DFT results

DD-PBE0 gives interstitial H in amorphous In-Ga-Sn-Zn oxide (In:Ga:Sn:Zn = 2:1:1:2) (remark: a learned potential made the glass; not checked against measurements; some of its traps are shallow in r2SCAN, and may ionise in a larger cell) a s.d. over sites of ΔE(hydride → OH next to two trapped electrons) for q = -1 of 0.43 eV.